Calculated properties

| crystal | space group | case | functional | remark | magnetic moment [μB per atom] | experimental value |
|---|---|---|---|---|---|---|
| cubic Fe9S8 | #225 | - | SOGGA | doubtful | 0.5 | - |
| monoclinic gadolinium orthoniobate(010) slab | - | 5.5-Å-thick slab | hybrid DFT (HSE06) | - | 1.2 | - |
| Mn2CaNP | - | slab model of the (100) surface, slab thickness of about 7 Å, indexed in the ordered cell, Mn atoms nearest the surface replaced with Fe | DFT (r2SCAN) | - | 0.7 | - |
| tetragonal AlFeMn | #129 | - | hybrid DFT (HSE06) | - | 1.9 | - |
| tetragonal Co3Ir4Ru(110) slab | #123 | 7.5-Å-thick slab | DFT (r2SCAN) | doubtful | 1.0 | - |
| trigonal RhBaTeO6(11-20) slab | #149 | 7.8-Å-thick slab | HISS | - | 0.1 | - |
| MnFe3PtPd | - | (110) film, about 8 Å thick (on the ordered crystal's own axes), with Ti for the outermost Mn | DFT-PBEsol | doubtful | 1.1 | - |
| NiCo2W | - | slab model of the (100) surface, t_film ≈ 9 Å, surface ∥ parent {110}_tet, Fe replacing the outermost Co | hybrid DFT (HSE06) | - | 0.9 | - |
| tetragonal Co3Fe4(100) slab | #139 | 5.6-Å-thick slab | DFT (r2SCAN) | - | 2.5 | - |
| Co3B | Pnma | - | hybrid DFT (HSE06) | - | 1.2 | saturation moment per atom 0.84 μB (Fe3C type, bulk magnetic measurements) |
| LaCrSe3 | Pnma | (010) surface, 7.9 Å film | DFT-PBEsol | - | 0.6 | - |
| tetragonal Ir4Cr(001) slab | #87 | 3.8-Å-thick slab | DFT-PBEsol | doubtful | 0.3 | - |
| TaRu | - | (010) film, about 10 Å thick, with Co for the outermost Ru | mBEEF | - | 0.4 | - |
| Co2NiAl4 | R3m | - | hybrid DFT (HSE06) | - | 0.4 | - |
| orthorhombic Ni2Pt3Co3(100) slab | #71 | 5.4-Å-thick slab | DFT-PBEsol | - | 1.1 | - |
| FeCo2Ni2 | R3m | (11-20) surface, 7.4 Å film | DFT (LDA) | - | 1.5 | - |